Computed values

[scalar-relativistic CCSD(T)] isolated neutral C–P diatomic system, b = 0 trajectory on the lowest electronic state found, as a function of relative translational energy (remark: not checked against measurements): minimum interatomic separation R_min in a collision at 1000 eV = 0.2962 angstrom, minimum interatomic separation R_min in a collision at 3000 eV = 0.1668 angstrom
[scalar-relativistic Hartree-Fock] isolated neutral Mg–Re diatomic system, b = 0 trajectory on the lowest electronic state found, as a function of relative translational energy (remark: not checked against measurements; lacks spin-orbit coupling, which matters here): minimum interatomic separation R_min in a collision at 1 eV = 2.575 angstrom, minimum interatomic separation R_min in a collision at 3 eV = 2.113 angstrom, minimum interatomic separation R_min in a collision at 10 eV = 1.684 angstrom, minimum interatomic separation R_min in a collision at 30 eV = 1.340 angstrom, minimum interatomic separation R_min in a collision at 100 eV = 1.032 angstrom
[scalar-relativistic Hartree-Fock] an isolated pair of neutral Ga and Tc atoms, lowest electronic state found, head-on collision, by centre-of-mass energy (remark: not checked against measurements): minimum interatomic separation R_min in a collision at 1 eV = 2.156 angstrom, minimum interatomic separation R_min in a collision at 3 eV = 1.921 angstrom, minimum interatomic separation R_min in a collision at 10 eV = 1.646 angstrom, minimum interatomic separation R_min in a collision at 30 eV = 1.385 angstrom, minimum interatomic separation R_min in a collision at 100 eV = 1.091 angstrom, minimum interatomic separation R_min in a collision at 300 eV = 0.840 angstrom
[scalar-relativistic CCSD(T)] an isolated pair of neutral Sr and Bi atoms, lowest electronic state found, head-on collision, by centre-of-mass energy (remark: not checked against measurements): minimum interatomic separation R_min in a collision at 300 eV = 0.999 angstrom, minimum interatomic separation R_min in a collision at 1000 eV = 0.739 angstrom, minimum interatomic separation R_min in a collision at 3000 eV = 0.534 angstrom
[scalar-relativistic ωB97M-V] isolated neutral Rh–Bi diatomic system, b = 0 trajectory on the lowest electronic state found, as a function of relative translational energy (remark: not checked against measurements): minimum interatomic separation R_min in a collision at 300 eV = 1.014 angstrom, minimum interatomic separation R_min in a collision at 1000 eV = 0.759 angstrom, minimum interatomic separation R_min in a collision at 3000 eV = 0.557 angstrom
[scalar-relativistic Hartree-Fock] isolated neutral B–Sc diatomic system, b = 0 trajectory on the lowest electronic state found, as a function of relative translational energy (remark: not checked against measurements): minimum interatomic separation R_min in a collision at 1 eV = 1.682 angstrom, minimum interatomic separation R_min in a collision at 3 eV = 1.541 angstrom, minimum interatomic separation R_min in a collision at 10 eV = 1.218 angstrom, minimum interatomic separation R_min in a collision at 30 eV = 0.948 angstrom, minimum interatomic separation R_min in a collision at 100 eV = 0.715 angstrom, minimum interatomic separation R_min in a collision at 300 eV = 0.497 angstrom
[scalar-relativistic PBE0] isolated neutral As–Au diatomic system, b = 0 trajectory on the lowest electronic state found, as a function of relative translational energy (remark: not checked against measurements): minimum interatomic separation R_min in a collision at 1000 eV = 0.684 angstrom, minimum interatomic separation R_min in a collision at 3000 eV = 0.505 angstrom
[scalar-relativistic CCSD(T)] isolated neutral Pd–Xe diatomic system, b = 0 trajectory on the lowest electronic state found, as a function of relative translational energy (remark: not checked against measurements; less sure, as one determinant describes the pair poorly): minimum interatomic separation R_min in a collision at 300 eV = 0.987 angstrom, minimum interatomic separation R_min in a collision at 1000 eV = 0.725 angstrom